We ran r2SCAN+rVV10 on CuGaTe2 (space group C222) and found that its magnetization M is 0.00 μB per atom. We ran r2SCAN meta-GGA on LuMgPd (space group P-62m) and found that its magnetization M is 0.00 μB per atom. When PdAgRb$_2$Cl$_5$ (space group P4/mmm, tetragonal) is calculated with HSE06 hybrid DFT, the magnetization M is 0.00 μB per atom. We ran r2SCAN+rVV10 on CdTl3Bi (space group I4mm) and found that its magnetization M is 0.00 μB per atom. We ran r2SCAN+rVV10 on In$_4$Ag (space group P4/mcc, tetragonal) and found that its magnetization M is 0.00 μB per atom. When Hg$_4$I (space group P6/mmm, hexagonal) is calculated with r2SCAN+rVV10, the magnetization M is 0.00 μB per atom. When SnIn$_2$Sr (space group P4/mmm, tetragonal) is calculated with r2SCAN meta-GGA, the magnetization M is 0.00 μB per atom. We ran DFT (PBEsol) on LiRuGa2 (space group Fm-3m) and found that its magnetization M is 0.00 μB per atom. We ran r2SCAN meta-GGA on Pd$_5$LiP (space group P4/mmm, tetragonal) and found that its magnetization M is 0.00 μB per atom. When HgZr$_2$ (space group I4/mmm, tetragonal) is calculated with DFT (PBEsol), the magnetization M is 0.00 μB per atom. When MgPd2In2 (space group P-3m1) is calculated with r2SCAN meta-GGA, the magnetization M is 0.00 μB per atom. We ran r2SCAN+rVV10 on YSeI (space group Pmmn, orthorhombic) and found that its magnetization M is 0.00 μB per atom.